DFT results

Q: What does PBEsol, Reuss's bound at 300 K give for TbReCo (Imma)?
A: The PBEsol Reuss bulk modulus KR at 300 K is 160.5 GPa.

Q: What does PBEsol, Reuss's bound at 300 K give for Mg6ZnBe5Si6O24 (P1)?
A: The PBEsol Reuss bulk modulus KR at 300 K is 130.7 GPa.

Q: What does PBEsol, Reuss's bound at 300 K give for Na5Ca4(AsO4)4F (I-4)?
A: The PBEsol Reuss bulk modulus KR at 300 K is 61.1 GPa.

Q: What does PBEsol, Reuss's bound at 300 K give for WOs3 (P6_3/mmc)?
A: The PBEsol Reuss bulk modulus KR at 300 K is 392.2 GPa.